- Ni5BeGa2B2 (P4/mbm): DFT-r2SCAN E_form -0.22 eV per atom
- Li3TlGa2O6 (P-31m): DFT-HSE06 calculated band gap 2.99 eV
- Cu24Al7As (Pm-3m): DFT-r2SCAN E_form -0.15 eV per atom
- Ir5Sn4I2 (P-3m1): DFT-r2SCAN calculated band gap 0.00 eV
- KLiAgSbSe4 (I-4): DFT-HSE06 calculated direct band gap 1.56 eV
- La4Sc4PSe10Br (01-1) surface (P1): DFT-r2SCAN surface energy σ 0.57 J/m^2
- TiSiN2 (Pmma), neutral N vacancy: DFT-r2SCAN net magnetic moment of the vacancy supercell relative to the pristine supercell 0.66 μB
- RaCu2ThS4 (C2/m): DFT-r2SCAN density ρ 6.04 g cm⁻³, ΔE vs. competing phases 8 meV/atom, E_coh 4.94 eV per atom